r2SCAN+rVV10 predicts that SnSiS3 (P21/c, #14) has a 11 component of the elastic stiffness tensor in Voigt notation of 25.0 GPa, a 12 component of the elastic stiffness tensor in Voigt notation of 11.3 GPa, a 13 component of the elastic stiffness tensor in Voigt notation of 11.7 GPa, a 22 component of the elastic stiffness tensor in Voigt notation of 22.4 GPa, a 23 component of the elastic stiffness tensor in Voigt notation of 17.4 GPa and a 33 component of the elastic stiffness tensor in Voigt notation of 83.6 GPa.
r²SCAN predicts that La2AgS4 (P21/c, #14) has a 46 component of the elastic stiffness tensor in Voigt notation of -7.1 GPa.
r²SCAN predicts that Hf2TaRh (P4/mmm, #123) has a 11 component of the elastic stiffness tensor in Voigt notation of 245 GPa, a 12 component of the elastic stiffness tensor in Voigt notation of 147 GPa, a 13 component of the elastic stiffness tensor in Voigt notation of 130 GPa, a 33 component of the elastic stiffness tensor in Voigt notation of 223 GPa, a 44 component of the elastic stiffness tensor in Voigt notation of 88.9 GPa and a 66 component of the elastic stiffness tensor in Voigt notation of 78.1 GPa.
r²SCAN predicts that MgCu2-type SrPt2 has a 11 component of the elastic stiffness tensor in Voigt notation of 189 GPa, a 12 component of the elastic stiffness tensor in Voigt notation of 101 GPa and a 44 component of the elastic stiffness tensor in Voigt notation of 62.4 GPa.